## MgZr2Ir3 [P4/mmm], (110) surface, 9.3 Å film
HSE results
calculated bandgap energy: 0.00 eV

## TaV3Ga2C2 [P3m1, trigonal], (11-20) surface plane, 4.4 Å thick
r²SCAN results
calculated bandgap energy: 0.00 eV

## Ti4Mo3 [C2/m, monoclinic], (110) surface plane, 8.0 Å thick
HSE results
calculated bandgap energy: 0.00 eV

## Ta8Nb5 [P-1], (100) surface, 10.5 Å film
HSE results
calculated bandgap energy: 0.00 eV

## PS2 [P-3m1, trigonal]
HSE06+D3(BJ) results
calculated bandgap energy: 0.00 eV

## M'-lutetium tantalate
HSE06@PBE results
calculated bandgap energy: 6.04 eV

## Ca4Ag16Bi3Sb [P-43m, cubic]
HSE results
calculated bandgap energy: 0.00 eV

## L12 MnNi3
HSE results
calculated bandgap energy: 0.00 eV
measured: band gap = 0 eV (ordered fcc, metallic, no gap)

## ThSe (thorium monoselenide), thin film exposing the (110) face, ~10 Å thick, outermost Th replaced by Hf
HSE results
calculated bandgap energy: 0.00 eV

## Mg2PdAu6 [C2/m, monoclinic], (010) surface plane, 3.9 Å thick
HSE results
calculated bandgap energy: 0.00 eV

## Al8Si [I4/mmm, tetragonal], (101) surface plane, 7.2 Å thick
r²SCAN results
calculated bandgap energy: 0.00 eV

## BaSe2S [P-421m, tetragonal], (100) surface plane, 3.5 Å thick
HSE03 results
calculated bandgap energy: 1.47 eV